Computed values

Cs<sub>2</sub>SrGe<sub>2</sub>Se<sub>4</sub> (space group C2/m, #12) by PBEsol -> V/N 31 A^3/atom
MnFe<sub>2</sub>Al (space group Fm-3m, #225), Zn<sub>Mn</sub>, 1/8 substitution by PET-OMat-S (machine-learned potential) (remark: not the ground state) -> substitution energy 0.7 eV
Fe<sub>7</sub>Co(11-20) surface (space group P-6m2, #187), 3.6 Å slab by LDA (remark: doubtful: the cells may differ in a second way, such as a distortion that only some of them made, so their differences needn't come from the stated change) -> net magnetic moment μ 2.6 μB/atom
Au<sub>2</sub>Zn<sub>2</sub>Al(100) surface (space group Cmc2<sub>1</sub>, #36), 8.7 Å slab by HSE06 (remark: doubtful) -> D(E) averaged from about 0.2 eV below to about 0.2 eV above E<sub>F</sub> 0.206 states/eV per atom
Sc<sub>3</sub>Pd<sub>2</sub>Al<sub>2</sub>Ga<sub>2</sub> (space group Pm, #6) by TPSS (remark: doubtful: it includes the strain energy of another functional's geometry) -> formation energy -0.8 eV/atom
Sr<sub>2</sub>PtI (space group P2<sub>1</sub>/m, #11) by HSE06 -> D(E) averaged from about 0.2 eV below to about 0.2 eV above E<sub>F</sub> 0.320 states/eV per atom
SnSi7C2 (space group Cm), neutral C vacancy (next to 2 Si), 30-atom cell, from the pure elements by PET-OMAD-S (machine-learned potential) -> energy of formation 0.9 eV
La<sub>5</sub>Ag<sub>2</sub>Sn (space group I4/mcm, #140), V<sub>Sn</sub><sup>×</sup>, supercell size: 32 atoms by r2SCAN+SOC -> D(E) averaged from about 0.4 eV below to about 0.4 eV above E<sub>F</sub> 1.170 states/eV per atom
LiVTiSe<sub>4</sub>(010) surface (space group Cm, #8), 6.9 Å slab by LDA -> D(E) averaged from about 0.2 eV below to about 0.2 eV above E<sub>F</sub> 0.536 states/eV per atom, DOS spin polarization near E<sub>F</sub> 11.02 %, largest local magnetic moment (spin contribution) 1.529 μ_B
Ga<sub>7</sub>AlP<sub>4</sub>As<sub>4</sub> (space group P3m1, #156), Ge<sub>As</sub> (site 4 of 4), 1/12 substitution by HSE06 -> computed max. energy gap near E<sub>F</sub> 1.194 eV, computed HOMO-LUMO gap 0.000 eV
TaGe<sub>2</sub> (tantalum digermanide) (space group P3<sub>2</sub>12, #153), V<sub>Ge</sub><sup>×</sup>, supercell size: 27 atoms by PBEsol -> D(E) averaged from about 0.4 eV below to about 0.4 eV above E<sub>F</sub> 0.333 states/eV per atom
NbCrN (space group P4/nmm), (101) surface, 5.5 Å film by HISS (remark: doubtful: it includes the strain energy of another functional's geometry) -> specific surface energy 4.0 J/m2
Nb2CuCS2 (space group P3m1), (11-20) surface, 10.0 Å film by vdW-DF3-opt1 -> D(E) averaged from about 0.2 eV below to about 0.2 eV above E<sub>F</sub> 0.383 states/eV per atom
Y<sub>2</sub>IrNi<sub>3</sub>As<sub>4</sub> (space group P-4m2, #115), Pb<sub>As</sub> (site 1 of 3), 1/16 substitution by r2SCAN -> a-axis lattice constant 4.169 angstrom, c-axis length 9.566 angstrom, mean dopant–neighbour distance over the 4 closest atoms 2.536 angstrom, relative variation of the volume per atom 1.572 %
Ni<sub>4</sub>Al (space group Imma, #74) by HSE06 -> net magnetic moment μ 0.4 μB/atom
VCdI<sub>4</sub>, v<sub>Cd</sub><sup>×</sup> in a sheet, supercell size: 36 atoms by HSEsol -> computed max. energy gap near E<sub>F</sub> 0.817 eV, total magnetic moment per cell 16 μ_B, largest local magnetic moment (spin contribution) 2.816 μ_B
stishovite (silicon dioxide), Na<sub>Si</sub>, 12.5% Na-doped by LDA (remark: doubtful: the moment doesn't fit the electron count, so bands are partly filled on this k-mesh) -> total magnetic moment per cell 1.253 μ_B, largest local magnetic moment (spin contribution) 0.368 μ_B
Cd<sub>2</sub>STe(100) surface (space group Pmn2<sub>1</sub>, #31), 10.9 Å slab by BLYP+D3 -> VBM depth below vacuum 5.2 eV
MgPtIn(100) surface (space group I4mm, #107), 13.9 Å slab by mBEEF (remark: doubtful: it includes the strain energy of another functional's geometry) -> specific surface energy 1.2 J/m2
CaLaGaSi (space group Amm2, #38), Sn<sub>Si</sub>, 1/7 substitution by LDA -> D(E) averaged from about 0.4 eV below to about 0.4 eV above E<sub>F</sub> 0.554 states/eV per atom
K<sub>2</sub>WCl<sub>4</sub>Br<sub>2</sub> (space group I4/m, #87), Mo<sub>W</sub>, 1/4 substitution by PBEsol -> DOS spin polarization near E<sub>F</sub> 97.00 %, total magnetic moment per cell 8 μ_B, largest local magnetic moment (spin contribution) 1.842 μ_B
Sn<sub>4</sub>GeTe<sub>5</sub>(11-20) surface (space group R-3m, #166), 6.6 Å slab by LDA (remark: doubtful: the cells may differ in a second way, such as a distortion that only some of them made, so their differences needn't come from the stated change) -> electron affinity 4.5 eV
Pd5HgAs (space group P4/mmm), neutral Hg-on-Pd antisite (11-fold site), 28-atom cell by r2SCAN -> max. displacement of host atoms 0.127 angstrom
Ga<sub>6</sub>Al<sub>2</sub>N<sub>5</sub>As<sub>3</sub> (space group P1, #1), V<sub>N</sub><sup>×</sup> (site 1 of 5), 32-site supercell, all Δμ = 0 relative to the elemental phases by r2SCAN -> energy of formation 2.3 eV
Ag<sub>3</sub>PSe<sub>4</sub> (space group P-43n, #218), O<sub>i</sub><sup>×</sup>, 32-site supercell, all Δμ = 0 relative to the elemental phases by PBEsol -> energy of formation 0.7 eV
MnSbTe (space group P3m1, #156) by LDA -> net magnetic moment μ 0.9 μB/atom
Y2MnAuC (space group P4/mmm), N substituting for C, 1 in 6 by PBEsol -> substitution energy -2.4 eV
trirutile zinc tantalate(001) surface, 4.6 Å slab by PBEsol -> specific surface energy 2.8 J/m2
spinel nickel germanate, Au<sub>Ni</sub>, 1/8 substitution by r2SCAN+rVV10 (remark: doubtful: the moment doesn't fit the electron count, so bands are partly filled on this k-mesh) -> total magnetic moment per cell 14.88 μ_B, largest local magnetic moment (spin contribution) 1.683 μ_B
CrN<sub>2</sub> (chromium dinitride) (space group P-6m2, #187) by HSE06 -> computed max. energy gap near E<sub>F</sub> 0.473 eV, computed HOMO-LUMO gap 0.473 eV
GaAl<sub>3</sub>As<sub>4</sub> (space group R3m, #160) by r2SCAN+rVV10 -> computed max. energy gap near E<sub>F</sub> 1.563 eV, computed HOMO-LUMO gap 1.563 eV [experiment: Ga0.25Al0.75As (alloy, F-43m): band gap 2.0 eV (300 K, indirect, Schottky barrier photoresponse)]
BaTeO4 (space group P21/c) by sX-LDA -> computed smallest valence-to-conduction band gap at the same k-point 4.100 eV